Calculated properties

Within HSE06-D3//r2SCAN+rVV10, C2H6 adsorbed on α-quartz SiO2(0001) with 9.7 × 10¹⁴ geminal silanols per cm² (molecularly adsorbed at 0.70 per nm²) (remark: the same calculation in r2SCAN+rVV10 missed its lab check) is found to have an adsorption energy E_ads (negative = exothermic) of -0.20 eV.